compound	space group	system	method	work function [eV]
Fe3Pd8 (20-5)	C2/m	-	r2SCAN	4.7
Zr2VAl3 (10-10)	P6_3/mmc	-	r2SCAN	3.7
Ti2Si	Immm	(031) surface	r2SCAN	4.3
TiMoN2 (10-12)	P6_3/mmc	-	r2SCAN	3.9
Nd2NiIn	Cmcm	(010) surface, no spin	PBEsol	3.1
Ru2AlAs (100)	P2_1	-	r2SCAN	4.5
Mn3B (131)	Cmcm	-	r2SCAN	4.3
ErPt3 (110)	Pm-3m	-	r2SCAN	4.4
Nb6O (013)	Fddd	-	PBEsol	4.2
TiTc	Pm-3m	(110) surface	r2SCAN	4.5
TiFeCo2 (110)	P4/mmm	-	r2SCAN	4.5
NaCu4Cd2ZnGa4 (100)	P4/mbm	-	r2SCAN	3.9